DFT results

Task: estimate the ωB97X-D3(BJ) result for the reactant complex of the gas-phase oxidative addition Rh(EtCp)(CO) + CH3CH2I → Rh(C2H5)(EtCp)I(CO) (spin-zero state).
Answer: C-I distance (bond that the reaction breaks) 2.14 Å, C-I Mayer bond order (bond that the reaction breaks) 0.98, Rh-C distance (bond that the reaction forms) 3.70 Å, Rh-C Mayer bond order (bond that the reaction forms) 0.02, Rh-I distance (bond that the reaction forms) 2.57 Å and Rh-I Mayer bond order (bond that the reaction forms) 0.64